Computed values

We ran r²SCAN on PtFe7N2 (Fm-3m) and found that its magnetic moment is 1.95 μB/atom. When OsCa2NaO6 (P2_1/c) is calculated with r²SCAN, the formation energy is -2.18 eV/atom. When Zr2GeN (P6_3/mmc) is calculated with r²SCAN, the formation energy is -1.28 eV/atom. We ran Boltzmann equation in the hybrid HSE06 on GaSr3N3 (P6_3/m) and found that its share of the lattice thermal conductivity that is tunnelling between modes at 300 K by the Boltzmann equation in HSE06 is 4.65 %, its ratio of the lattice thermal conductivity in HSE06 at 300 K in the best direction to that in the worst is 1.54, its lattice thermal conductivity in HSE06 at 300 K in the worst direction is 4.10 W/(m K), its mean width of the phonons, as a share of their frequency, in HSE06 at 300 K is 2.4 % and its mean lattice thermal conductivity at 300 K by the Boltzmann equation in HSE06 is 4.84 W/(m K). When SnS2 (Fd-3m) is calculated with HSE06 with spin-orbit coupling where it matters, at 300 K, the density-of-states mass of the holes in HSE06 is 6.74 mₑ and the density-of-states mass of the electrons in HSE06 is 0.79 mₑ. We ran a learned potential on CaBi2Se4 (R-3m) (pair: Bi Ca) and found that its cost of the cheapest exchange of two atoms by a learned potential, in cells that it relaxed and DFT didn't is -0.10 eV and its height of the lowest other order in the smallest cells, or in any if it lies clearly below the crystal, by a learned potential, in cells that it relaxed and DFT didn't is -4 meV per atom. We ran Boltzmann equation in r2SCAN on cryolite-type CrNa3F6 and found that its mean width of the phonons, as a share of their frequency, in r2SCAN at 300 K is 9.5 %. When 1T-HfSe2 is calculated with rev-vdW-DF2, the formation energy is -1.34 eV/atom. When InLa3Te6 (P2_12_12) is calculated with r²SCAN, the electronic permittivity is 11.08. When Fe12As5 (R32) is calculated with r2SCAN+rVV10, the bulk modulus is 123 GPa. When Mg3Ni2O6 (C2/m) (gap: own, wavelength: 365, period: 100, width: 30, height: 150) is calculated with Meep, on r2SCAN, the wire-grid extinction ratio at 365 nm is 6.7 dB and the wire-grid transmittance at 365 nm is 77 %. We ran HSE06 with spin-orbit coupling where it matters, at 300 K on Ga2CuAsSe2 (I-4m2) and found that its density-of-states mass of the electrons in HSE06 is 0.09 mₑ. We ran r²SCAN on the (110) surface of K2Ti2O5 (C2/m) and found that its surface energy is 0.58 J/m2. When gamma-FeLiO2 is calculated with r2SCAN+U, the formation energy is -1.95 eV/atom. Measurements on FeLiO2 (cubic, Fm-3m) find a formation enthalpy of -769 kJ/mol (298 K). We ran r²SCAN on ScHo3O6 (R-3) and found that its lattice thermal conductivity in its best direction at 300 K by the Boltzmann equation in r2SCAN is 12.96 W/(m K) and its rise in the lattice thermal conductivity in r2SCAN at 300 K with one isotope of each element is 0.01 %. We ran r2SCAN, for the best-conducting or the mean polarisation on Pt4Si (P4/nmm) (remark: above a zero of ε1 at 7.05 eV that is too damped to count) and found that its energy of the lowest plasmon for the best-conducting or the mean polarisation is 19.23 eV. When VNb2C2 (C2/m) is calculated with r²SCAN, the formation energy is -0.61 eV/atom. We ran r²SCAN on AlPtHf (P-62m) and found that its formation energy is -1.12 eV/atom. We ran r2SCAN+U on Ag3NiF6 (P21/c) and found that its bulk modulus is 77 GPa. When TiCrPdO6 (P4_2nm) is calculated with Boltzmann equation in r2SCAN, the share of the lattice thermal conductivity that is tunnelling between modes at 300 K by the Boltzmann equation in r2SCAN is 13.09 % and the mean width of the phonons, as a share of their frequency, at 300 K by the Boltzmann equation in r2SCAN is 2.88 %. When Zn2Mo3N (P4_132) is calculated with HSE, the formation energy is -0.13 eV/atom. When TaGaSr2O6 (I4/m) is calculated with G₀W₀@r2SCAN, the calculated excess of the least direct gap over the band gap by G0W0, before the exciton is 0.00 eV. We ran vdW-DF-cx on ordered ScIn0.75Al0.25 (P4/mmm) and found that its density is 5.45 g/cm³, its energy above competing phases is 4 meV/atom and its states at Fermi level is 0.66 per eV per atom. When Ti4CrN5 (I4/mmm) (substrate: MgO(001)) is calculated with r²SCAN, the strain at the best simple match to MgO(001) is 0.40 %, the strain at the best match to MgO(001) that keeps its symmetry is 0.40 %, the strain at the best simple match to MgO(001) that keeps its symmetry is 0.40 % and the smallest cell that fits MgO(001) within 2% is 9 Å². We ran r²SCAN on GaCdTb (P-62m) and found that its formation energy is -0.62 eV/atom. When ZnSnN2 (P3m1) is calculated with r²SCAN, the density is 7.22 g/cm³, the energy above competing phases is 134 meV/atom and the cohesive energy is 3.51 eV/atom. When IrLa2O6 (P2_1/c) is calculated with Boltzmann equation in r2SCAN (remark: without scattering by spins), the ratio of the lattice thermal conductivity in r2SCAN at 300 K in the best direction to that in the worst is 1.3, the lattice thermal conductivity in r2SCAN at 300 K in the worst direction is 2.76 W/(m K) and the mean lattice thermal conductivity at 300 K by the Boltzmann equation in r2SCAN is 3.07 W/(m K). We ran r2SCAN+rVV10 on a (01-12) slab of Pb2Se3 (P-3m1) and found that its surface energy is 0.30 J/m2. When Sn3La10Te3 (P-62m) is calculated with r²SCAN, the magnetic moment is 0.20 μB/atom. We ran r2SCAN+U, with HSE06's ε∞ on MnSrSeO6 (P312) and found that its static dielectric constant is 10.6. When Ti2K6O7 (P2_1/c) is calculated with r²SCAN, the density is 2.57 g/cm³, the energy above competing phases is 3 meV/atom and the cohesive energy is 4.71 eV/atom. We ran r2SCAN, by a search for non-collinear orders on NbFeB (P-62m) and found that its net moment with spins free to turn is 0.00 μB per formula unit.